We ran PBEsol on Pb<sub>3</sub>SnRu<sub>2</sub>O<sub>9</sub> (P4/mmm, No. 123) (+4.5% biaxial strain parallel to (001), zero out-of-plane strain) and found that its magnetic moment per atom is 0.27 μ_B/atom. We ran PBEsol on TiCo<sub>6</sub>Ge<sub>6</sub> (P6/mmm, No. 191) and found that its magnetic moment per atom is 0.00 μ_B/atom. We ran PBEsol on Pd₂NdAs₂ (I4/mmm, tetragonal) and found that its magnetic moment per atom is 0.68 μ_B/atom. When Mo<sub>6</sub>CoPt (Pm-3, No. 200) is calculated with PBEsol, the magnetic moment per atom is 0.20 μ_B/atom. We ran r2SCAN on NiPd (R-3m) and found that its magnetic moment per atom is 0.56 μ_B/atom. We ran HSE06 on Nb<sub>3</sub>VO<sub>8</sub> (Cmmm, No. 65) (uniaxial ε_[010] = -3%, ε<sub>⊥</sub> = 0) (remark: not the ground state) and found that its magnetic moment per atom is 0.33 μ_B/atom. When HfVO<sub>4</sub> (P-4m2, No. 115) is calculated with LDA, the magnetic moment per atom is 0.17 μ_B/atom. When Cu<sub>2</sub>PtV<sub>2</sub>O<sub>7</sub> (Imma, No. 74) is calculated with r2SCAN, the magnetic moment per atom is 0.00 μ_B/atom. When LaFeTi2O6 (I-42m) is calculated with r2SCAN, the magnetic moment per atom is 0.30 μ_B/atom. We ran PBEsol+U on AgMn2InTe4 (I-42m) and found that its magnetic moment per atom is 0.00 μ_B/atom. We ran PBEsol on TiIn (Pm-3m, No. 221) (remark: doubtful) and found that its magnetic moment per atom is 0.22 μ_B/atom. When Bi<sub>2</sub>FeAlO<sub>6</sub> (R-3, No. 148) (under biaxial strain of -1% in the (0001) plane) is calculated with LDA+U, the magnetic moment per atom is 0.50 μ_B/atom. When MnNbAs<sub>2</sub> (P-3m1, No. 164) (under biaxial strain of -2% in the (0001) plane) is calculated with LDA, the magnetic moment per atom is 0.47 μ_B/atom. We ran PBEsol on NiCoIrAl3 (P4mm) and found that its magnetic moment per atom is 0.09 μ_B/atom. When CaMnAsBi (I4/mmm, No. 139) (under biaxial strain of +3% in the (001) plane) is calculated with LDA, the magnetic moment per atom is 0.00 μ_B/atom. We ran PBEsol on VO2(B) (C2/m) (-1% uniaxial strain along [100]) and found that its magnetic moment per atom is 0.33 μ_B/atom. We ran WC on Cu<sub>2</sub>Ga<sub>2</sub>HfSnO<sub>8</sub> (Imm2, No. 44) and found that its magnetic moment per atom is 0.03 μ_B/atom. When Na3FeO4 (Pmn21) (-0.8% biaxial strain in the (001) plane) is calculated with PBE, the magnetic moment per atom is 0.38 μ_B/atom. We ran PBEsol on FeAsO<sub>4</sub> (Cmcm, No. 63) and found that its magnetic moment per atom is 0.77 μ_B/atom. We ran SCAN on Mn2NiCo (Pmm2) and found that its magnetic moment per atom is 2.08 μ_B/atom. When KTiSe<sub>2</sub> (R3m, No. 160) is calculated with PBE, the magnetic moment per atom is 0.23 μ_B/atom. When a 2D sheet of CrBr<sub>3</sub> (biaxial strain ε<sub>∥</sub> = +1.5%) is calculated with r²SCAN+rVV10, the magnetic moment per atom is 0.75 μ_B/atom. When Fe<sub>2</sub>O<sub>3</sub> (R-3c, No. 167) (-4.5% biaxial strain parallel to (0001), zero out-of-plane strain) is calculated with PBEsol, the magnetic moment per atom is 0.40 μ_B/atom. Measurements on unstrained Fe2O3 (γ (maghemite)) find a saturation moment per atom of 0.478 μB (0 K). We ran LDA (VWN) on VSnSe<sub>4</sub> (P-3m1, No. 164) (under biaxial strain of -3.6% in the (0001) plane) and found that its magnetic moment per atom is 0.13 μ_B/atom. When Re<sub>3</sub>Mn<sub>3</sub>In<sub>2</sub>C<sub>2</sub> (P-4m2, No. 115) is calculated with r2SCAN (remark: not the ground state), the magnetic moment per atom is 1.03 μ_B/atom. We ran PBE on ReSeTe (P-6m2, No. 187) and found that its magnetic moment per atom is 0.08 μ_B/atom. When Mg<sub>2</sub>MnP<sub>2</sub>O<sub>8</sub> (P2<sub>1</sub>/c, No. 14) is calculated with PBE+U, the magnetic moment per atom is 0.00 μ_B/atom. We ran r2SCAN on Ba2HfRuO6 (Fm-3m) (-0.75% uniaxial strain along [001]) and found that its magnetic moment per atom is 0.20 μ_B/atom. We ran PBE on spinel Co<sub>2</sub>SiO<sub>4</sub> (+3% biaxial strain parallel to (001), zero out-of-plane strain) and found that its magnetic moment per atom is 0.86 μ_B/atom. We ran HSE06 on VHf2S3Se3 (P3m1) and found that its magnetic moment per atom is 0.11 μ_B/atom. When CoPt3Cu3 (Imm2) (+1.5% biaxial strain in the (001) plane) is calculated with PBE, the magnetic moment per atom is 0.32 μ_B/atom. We ran PBE on CoNi2GeAl2 (P4mm) (+2.4% uniaxial strain along [110]) and found that its magnetic moment per atom is 0.10 μ_B/atom.